Simulation summary

Within MEAM (force field), CoFe (Cmmm) ([100] axis strained uniaxially by +4.5%) is found to have a strain energy of 6.170 meV per atom and a longitudinal stress in uniaxial tension (+) or compression (−) of 3.639 GPa.

EuGeN2 (P3m1) was studied in PET-OMat-S (machine-learned potential), where its formation energy equals -0.3 eV atom⁻¹.